Calculated properties

YRe2Os2B4 [P-4] by DFT-PBE => cell volume per atom 13 Å^3/atom
bismuth oxysulphide [Amm2] by r2SCAN+rVV10 => ρ 8.46 g cm⁻³, E_hull (compound itself excluded from the hull) 57 meV atom⁻¹, cohesive energy 3.83 eV per atom
Bi2Cs3InTl2 [Cmcm] by DFT-PBE => magnetization M 0.0 μB per atom
AlHTe [Pmn21] by DFT-HSE06 => E_form -0.3 eV per atom
AgCuTe4Tl2 [I-4] by DFT-r2SCAN => cell volume per atom 33 Å^3/atom
CsI11Nb6 [P6_322] by a study of an altermagnet's splitting in HSE06 (with r2SCAN+rVV10's k-mesh correction) (remark: from a coarse k-mesh) => mean altermagnetic spin-splitting energy calculated with the HSE06 hybrid functional 0.007 eV
Cl3NiTl [P6_3/mmc] by DFT-r2SCAN => cell volume per atom 24 Å^3/atom
Cs2Ta3I6Cl3 [C2/m] by rev-vdW-DF2 => ρ 5.59 g cm⁻³, E_hull (compound itself excluded from the hull) 5 meV atom⁻¹